1. 2H-CuInO₂, -3% equibiaxial strain in (0001), other strain components zero: PET-OMAD-S (machine-learned potential) strain energy Es 21.06 meV/atom, avg. in-plane stress (+ = tension) -8.717 GPa
2. Ga₅AlAs₆ (R3), +3.6% (0001) biaxial strain: DFT-PBEsol strain energy Es 27.85 meV/atom, avg. in-plane stress (+ = tension) 5.089 GPa
3. LiInO2 (I41/amd), +3.6% biaxial strain in the (100) plane, other dimensions held: PET-OMat-S (machine-learned potential) strain energy Es 16.96 meV/atom, avg. in-plane stress (+ = tension) 6.138 GPa
4. marcasite-type FeSe2 (Pnnm), +2% biaxial strain in the (010) plane: LDA+U strain energy Es 11.28 meV/atom, avg. in-plane stress (+ = tension) 5.584 GPa
5. NbW₂Mo₃S₆Se₆ (P6̄2m), ε_[0001] = -1.5%, uniaxial: rev-vdW-DF2 strain energy Es 0.944 meV/atom, longitudinal stress in uniaxial tension (+) or compression (−) -0.923 GPa
6. FeB-type HfSi (Pnma), +3% shear deformation between [010] and [100]: PET-OMAD-S (machine-learned potential) strain energy Es 6.322 meV/atom, shear stress component 4.051 GPa
7. B₃V₃N₈ (P6̄), ε_[11̄00] = -4.5%, uniaxial: DFT (r2SCAN) strain energy Es 14.60 meV/atom, longitudinal stress in uniaxial tension (+) or compression (−) -10.09 GPa
8. BeZnSeTe (Pmm2), +3.6% equibiaxial strain in (100), other strain components zero: PBE+D3(BJ) strain energy Es 11.17 meV/atom, avg. in-plane stress (+ = tension) 2.097 GPa
9. Cu₂FeSnS₄ (Fmm2), +1.5% (100) biaxial strain: PET-OMat-S (machine-learned potential) strain energy Es 3.335 meV/atom, avg. in-plane stress (+ = tension) 1.740 GPa
10. 1T-HfS₂ (P3̄m1), [112̄0] axis strained by +2%, remaining dimensions unchanged: DFT (LDA) strain energy Es 3.188 meV/atom, longitudinal stress in uniaxial tension (+) or compression (−) 2.902 GPa
11. 4H-Ge, -3% (0001) biaxial strain: Tersoff (force field) strain energy Es 24.75 meV/atom, avg. in-plane stress (+ = tension) -6.101 GPa
12. Al3B5N8 (Cm), +2% uniaxial strain along [100]: PET-OMat-S (machine-learned potential) strain energy Es 4.431 meV/atom, longitudinal stress in uniaxial tension (+) or compression (−) 9.256 GPa
13. Ga₃Al₂InN₃P₃ (P31m), -1.5% (112̄0) biaxial strain: MS2 strain energy Es 5.534 meV/atom, avg. in-plane stress (+ = tension) -3.671 GPa
14. YScInN₃ (Imm2), +1.8% shear deformation between [001] and [100]: DFT-PBEsol strain energy Es 0.930 meV/atom, shear stress component 1.287 GPa
15. GeSi₂O₆ (C222), ε_[001] = -1.5%, uniaxial: DFT (LDA) strain energy Es 0.770 meV/atom, longitudinal stress in uniaxial tension (+) or compression (−) -1.053 GPa
16. TaNb3N4 (Pmm2), +4.5% biaxial strain in the (001) plane, other dimensions held: PET-OMat-S (machine-learned potential) strain energy Es 102.2 meV/atom, avg. in-plane stress (+ = tension) 29.42 GPa
17. t-ZrO₂, [100] axis strained by +2%, remaining dimensions unchanged: revPBE strain energy Es 4.489 meV/atom, longitudinal stress in uniaxial tension (+) or compression (−) 5.981 GPa
18. Nb₃VC₃Si (P3m1), ε_[11̄00] = -1%, uniaxial: PET-OMAD-S (machine-learned potential) strain energy Es 0.941 meV/atom, longitudinal stress in uniaxial tension (+) or compression (−) -2.615 GPa
19. TiVGa₅ (Pmc2₁), +2% (010) biaxial strain: PET-OMAD-S (machine-learned potential) strain energy Es 8.042 meV/atom, avg. in-plane stress (+ = tension) 4.053 GPa
20. YSeH (P6̄m2), +1.5% equibiaxial strain in (0001), other strain components zero: PET-OMat-S (machine-learned potential) strain energy Es 5.196 meV/atom, avg. in-plane stress (+ = tension) 3.162 GPa
21. Hg₃AsSe₄I (P6₃mc), +1.12% shear deformation between [11̄00] and [112̄0]: MACE-MPA-0+D3(BJ) (machine-learned potential) strain energy Es 0.179 meV/atom, shear stress component 0.174 GPa
22. Li₂MnSiO₄ (Fmm2), -1% (100) biaxial strain: MACE-MPA-0 (machine-learned potential) strain energy Es 0.894 meV/atom, avg. in-plane stress (+ = tension) -1.330 GPa
23. HfMoSi (Pnma), +1.5% (001) biaxial strain: DFT-PBEsol strain energy Es 8.303 meV/atom, avg. in-plane stress (+ = tension) 5.555 GPa
24. SnPbSi2Ge4 (I-4), -2% biaxial strain in the (001) plane: GFN1-xTB (tight binding) strain energy Es 6.262 meV/atom, avg. in-plane stress (+ = tension) -1.965 GPa